First-principles data

Q: What does r2SCAN give for LaMn$_{2}$Al$_{9}$ (P6/mmm, No. 191)?
A: The R(450 nm) is 55 %, the R(550 nm) is 54 %, the R(633 nm) is 61 % and the R(650 nm) is 60 %.